First-principles data

[BEEF-vdW] ZnPt6Sc in P4/mmm, tetragonal, Mg-for-Zn substitution, sublattice concentration 1/4: density of states within about 0.4 eV of the Fermi energy = 0.761 states/eV per atom
[HSE06] SrCoO6At in P312: theoretical smallest direct gap = 3.032 eV
[PBEsol] SnAgMn2Se4 in I-42m, tetragonal, neutral Sn vacancy, 32-atom simulation cell, with respect to the elemental phases (remark: doubtful: a reported test of magnetic order or of stability may not show what is said of it): formation enthalpy = 0.5 eV
[r²SCAN+rVV10] AlNiLaMg in Cmc21, orthorhombic: V/N = 20 A^3/atom
[PBEsol] InMn4Hf in F-43m, cubic, Ta-for-Hf substitution, sublattice concentration 1/4: density of states within about 0.4 eV of the Fermi energy = 1.225 states/eV per atom, spin polarisation near the Fermi level = 30.55 %, total spin moment per cell = 9.336 Bohr magnetons, max. atomic spin moment ms = 0.682 Bohr magnetons
[GAM] Zr2YN3 in I4/mmm, tetragonal, C-for-N substitution (next to 1 Y and 5 Zr), sublattice concentration 1/15: density of states within about 0.4 eV of the Fermi energy = 0.247 states/eV per atom
[optB88-vdW] Zn3Zr in P63/mmc, hexagonal, neutral Zn on the Zr site, 24-atom supercell: density of states within about 0.4 eV of the Fermi energy = 0.471 states/eV per atom
[LDA] MnP-type nickel monosilicide in Pnma, orthorhombic, (001)-oriented surface, 13.8 Å thick (remark: doubtful: it includes the strain energy of another functional's geometry): γ_surf = 2.3 J/m2
[PET-OMat-S (machine-learned potential)] Ca8Sb5Te in I-4, tetragonal, Sn-for-Sb substitution (site 1 of 2), sublattice concentration 1/10: ΔE_sub = 1.3 eV
[r2SCAN] CsAsH in C2/m, monoclinic, (010)-oriented surface, 11.3 Å thick: E_vac − E_CBM = 1.4 eV
[HSE06] rock-salt tantalum carbide: density of states within about 0.4 eV of the Fermi energy = 0.257 states/eV per atom
[HSE06] InAlPSb in Cc, Sn substituting for Sb, 1 in 8 (remark: doubtful: a hybrid seldom loses a moment, so this one has probably kept a false state from its start): theoretical max. energy gap near EF = 1.315 eV, theoretical occupied-unoccupied gap = 0.000 eV, total spin moment per cell = 0.000 Bohr magnetons, max. atomic spin moment ms = 0.045 Bohr magnetons
[r²SCAN+rVV10] L21-AlNi2Ti, (110)-oriented surface, 8.2 Å thick (remark: doubtful: it includes the strain energy of another functional's geometry): γ_surf = 2.2 J/m2
[SCAN] NaRbS in P4/nmm, tetragonal, (100)-oriented surface, 9.3 Å thick: ionisation energy = 3.6 eV
[HSEsol] NiRhNb in Amm2, orthorhombic, (010)-oriented surface, 3.6 Å thick: theoretical energy gap = 0.0 eV
[PBEsol] Pd6Ge2S in P-62m, Mn substituting for Pd (4-fold site), 16.7% Mn: density of states within about 0.4 eV of the Fermi energy = 0.382 states/eV per atom, spin polarisation near the Fermi level = -18.22 %, total spin moment per cell = 1.776 Bohr magnetons, max. atomic spin moment ms = 2.005 Bohr magnetons
[PBEsol] HfPdNiAl in P63mc, Au substituting for Ni, 1 in 8: density of states within about 0.4 eV of the Fermi energy = 0.522 states/eV per atom
[HSE06] Ir7Nb5 in Pmm2, orthorhombic, Ta-for-Nb substitution (site 2 of 3), x_Ta = 20%: density of states within about 0.4 eV of the Fermi energy = 0.626 states/eV per atom
[LDA] CuMo in P4/mmm, tetragonal, (110)-oriented surface, 3.6 Å thick: WF = 4.7 eV
[r²SCANh] Cd4Hg2MgZnTe8 in P1: theoretical energy gap = 1.3 eV
[r2SCAN] Al4PtRh3 in P4/mmm, tetragonal, neutral Pt on the Al site (next to 8 Rh), 32-atom supercell: density of states within about 0.4 eV of the Fermi energy = 0.376 states/eV per atom
[PBEsol] Zr3HfS8 in P2/m, monoclinic, 2D sheet, 2 layers thick: hole effective mass (harmonic mean over directions) = 0.251 m₀
[BEEF-vdW] MnCaCl6 in C2, monoclinic, 2D sheet, 2 layers thick: max. atomic spin moment ms = 2.901 Bohr magnetons
[MS2] Y5LaAs3P3 in Cm, monoclinic: density of states within about 0.4 eV of the Fermi energy = 0.099 states/eV per atom